First-principles data

With LDA, we obtain for a (101)-oriented tetragonal CaAu4Ag2 surface (space group I4/mmm, no. 139) (12.8 Å film) (remark: doubtful: it includes the strain energy of another functional's geometry) a surface energy of 1.28 J/m². With optB86b-vdW, we obtain for a neutral Si vacancy in hexagonal V2CSi (space group P6_3/mmc, no. 194) (32-atom cell, from the pure elements) (remark: doubtful: it includes the strain energy of another functional's geometry) a formation energy of 1.80 eV. Calculations on hexagonal RbAuTe (space group P6_3/mmc, no. 194) with r²SCAN yield a formation energy of -0.78 eV per atom. Calculations on a (110)-oriented tetragonal WPd5Cu4 surface (space group P4/mmm, no. 123) (7.9 Å film) with r²SCAN yield a surface energy of 1.89 J/m².